Computed values

[r²SCAN+rVV10] amorphous-phase InGaZnO4, reaction In-O + H2 → In-H + H-O of one molecule with one In-O bond, at one 2.18 Å bond picked as typical, with the attacked In bonded to 5 O, and the leaving O to 1 Ga, 1 Zn and 1 In at angles of 114° and 126° to the bond, at the transition state (remark: a learned potential made the glass; reducing the cations instead may be far more favourable): Bader charge on the attacked In atom = 1.86 e, Bader charge of the leaving oxygen = -1.27 e, partial charge (Bader) on the attacking H of the molecule = -0.37 e, Bader effective charge of the H atom that undergoes transfer = 0.37 e